Computed values

tetragonal Zr2Co2BiSb (P-4m2, #115) (1 + 1 superlattice) was studied in vdW-DF2, where its θD from elastic constants equals 309.0 K.

Within r2SCAN, orthorhombic TiFe2Co2Au (Imm2, #44) (-1% biaxial strain in the (001) plane) (remark: doubtful) is found to have a lattice parameter a of 4.764 Å, a lattice constant b of 4.774 Å, a lattice constant c of 6.814 Å, a crystallographic density Dx of 10.17 g/cc, an average distance from each atom to its closest neighbor of 2.510 Å and a minimum first-shell distance around Fe of 2.377 Å.

trigonal Pb4Zn2SeTe5 (P3m1, #156) was studied in r2SCAN (remark: doubtful: this method may have relaxed the cell to another structure than the given one), where its mean atomic volume equals 32.3 Å3/atom.

tetragonal AlRu2B2 (P4/mbm, #127) was studied in HSE03, where its calculated energy band gap equals 0.00 eV.

Al2GeS (I-42d) (-0.5% biaxial strain in the (110) plane) was studied in LDA, where its calculated energy band gap equals 1.04 eV.

Within r2SCAN+rVV10, hexagonal Pb4Ta2O9 (P63/m, #176) is found to have a mean atomic volume of 15.9 Å3/atom.

Mg2SeTe (R-3m) was studied in HSEsol, where its calculated energy band gap equals 1.11 eV.

Within r2SCAN0, rhombohedral In2Ga3As2Sb3 (R3m, #160) (+1% biaxial strain in the (10-10) plane) is found to have a mean atomic volume of 28.6 Å3/atom.

Within HSE06+BSE, monoclinic Lu2Si2S7 (C2/m, #12) is found to have a real part of the complex refractive index at 589 nm with excitonic effects of 2.651.

cubic ReRhCoSi (F-43m, #216) was studied in OFR2, where its mean atomic volume equals 12.9 Å3/atom.

cubic Na2O (Fm-3m, #225) was studied in PET-OMAD-S (machine-learned potential), where its polycrystalline Poisson's ratio ν (Hill average) equals 0.247, its speed of sound (longitudinal, polycrystalline) equals 6.061 km/s, its vt (polycrystal) equals 3.512 km/s and its θD from elastic constants equals 479.4 K.

tetragonal Sr2OPo (P4/nmm, #129) was studied in GAM, where its εs equals 15.4.

Within PBEsol, ZrMo5Ge2 (P-4m2) is found to have an elastic tensor component C33 of 384.2 GPa, an elastic tensor component C44 of 104.3 GPa, a polycrystalline Poisson's ratio ν (Hill average) of 0.280, a speed of sound (longitudinal, polycrystalline) of 6.291 km/s, a vt (polycrystal) of 3.476 km/s and a θD from elastic constants of 463.3 K.

CsNaMg2As2 (P4mm) was studied in PBEsol (remark: without LO-TO splitting), where its highest optical phonon frequency at Γ equals 296 1/cm.

Within HSE06, rhombohedral PbHgZn2S4 (R3m, #160) (on the lattice of CdHgZn2S4) is found to have an average distance from each atom to its closest neighbor of 2.381 Å and a ⟨d⟩ from the Pb site to its 4 NNs of 2.741 Å.

triclinic Cu2Al2Te2SeS (P1, #1) was studied in PET-MAD-S 1.6 (machine-learned potential), where its mean atomic volume equals 23.4 Å3/atom.